DFT results

Compound	Symmetry	Case	Theory	Remark	Result
titanium copper silicide (TiCuSi2)	P4/nmm	-	DFT-HSE06	-	compression modulus 145 GPa
Si2Sb2TeSe5	P1	at 1 GPa	r²SCAN+D3(BJ)	without LO-TO splitting	top zone-centre optical mode 539 1/cm
ordered GaTe0.5S0.5	P63mc	(0001) plane strained biaxially by +0.8%	DSH	-	calculated band-gap energy 1.82 eV
zinc gallium oxide (Zn2Ga2O5)	R3m	-	DFT-r2SCAN	-	electron effective mass m* 0.23 m₀
TiMoSi2C4	P3m1	at 12 GPa	vdW-DF2	-	average DOS within approximately ±0.2 eV of the Fermi level 0.243 states/eV per atom
In5AlP4Sb2	P3m1	-	DFT-PBEsol	without LO-TO splitting	top zone-centre optical mode 410 1/cm
Cd4MgS3Te2	R3m	-	DFT-r2SCAN	-	formation energy from the elements -0.83 eV atom⁻¹
SnTiGe2Te2	P4mm	[001] axis strained uniaxially by -1.2%	DFT-HSE06	-	average DOS within approximately ±0.2 eV of the Fermi level 0.311 states/eV per atom; strain energy 0.887 meV atom⁻¹; stress along the uniaxial loading direction (positive for tension) -1.046 GPa
SrMg2S3	P-3m1	-	PET-MAD-S 1.6 (machine-learned potential)	-	atomic volume 20.7 Å³/atom
Al6N5P	P31m	(0001) plane strained biaxially by +2.4%	PET-OMAD-S (machine-learned potential)	-	orientation-averaged phonon thermal conductivity at 300 K 47.73 W/(m K); lattice thermal conductivity perpendicular to the c axis at 300 K 44.47 W/(m K); lattice thermal conductivity in the c direction at 300 K 54.24 W/(m K); direction-averaged lattice contribution to the thermal conductivity at 300 K with every element isotopically pure 47.75 W/(m K)
Ni2GaSb	P-6m2	-	DFT-HSE06	-	calculated band-gap energy 0.00 eV
gallium aluminum nitride (GaAl2N3)	P3m1	-	DFT-r2SCAN	without LO-TO splitting	top zone-centre optical mode 798 1/cm
Al2CO	R-3m	(10-10) plane strained biaxially by +1.5%	DFT-r2SCAN	-	min. optical phonon freq. at Γ (imag. as negative) 149.9 1/cm; orientation-averaged phonon thermal conductivity at 300 K 11.20 W/(m K); lattice thermal conductivity perpendicular to the c axis at 300 K 11.96 W/(m K); lattice thermal conductivity in the c direction at 300 K 9.668 W/(m K); direction-averaged lattice contribution to the thermal conductivity at 300 K with every element isotopically pure 11.21 W/(m K)
Ba2CaCl6	P-62m	-	r²SCAN+D3(BJ)	-	hole effective mass mh* harmonically averaged over directions 1.221 m₀
Al3GaSb2Bi2	Fmm2	[010] axis strained uniaxially by -2%	PET-OMat-S (machine-learned potential)	-	atomic volume 31.5 Å³/atom
Li2MgCl4	Cmmm	-	DFT-PBEsol	-	compression modulus 26 GPa
beryllium zinc selenide (Be2ZnSe3)	Cc	(001) plane strained biaxially by +1.2%	DFT-PBEsol	-	strain energy 2.744 meV atom⁻¹; average in-plane normal stress (+ tensile, − compressive) 1.939 GPa
lead tin selenide (Pb3SnSe4)	Cmmm	-	DFT-PBEsol	-	compression modulus 54 GPa
Pd2PtTeS4Se	P1	-	r²SCAN+D3(BJ)	-	formation energy from the elements -0.36 eV atom⁻¹
ZnSiAs2	R3m	-	PET-MAD-S 1.6 (machine-learned potential)	-	atomic volume 21.8 Å³/atom
TiPtS2Se2	P3m1	-3% uniaxial strain along [1-100], other dimensions held	r²SCAN+D3(BJ)	-	min. optical phonon freq. at Γ (imag. as negative) 31.55 1/cm
magnesium lanthanum thallium nitride (MgLa2TlN)	P4/mmm	-	DFT-PBEsol	-	c33 96.37 GPa; c44 57.96 GPa; Voigt-Reuss-Hill Poisson ratio ν_VRH 0.247; longitudinal wave velocity of the polycrystalline aggregate 4.230 km s⁻¹; polycrystalline transverse sound velocity 2.450 km s⁻¹; ΘD (elastic) 283.9 K
Rb3TeF	Pm-3m	-	rMGGAC	-	calculated direct band gap 3.539 eV
Hf-Ti-In compound HfTi2In	P4/mmm	-	DFT-HSE06	doubtful	mean magnitude of the group velocity on the Fermi surface 4.092 10⁵ m/s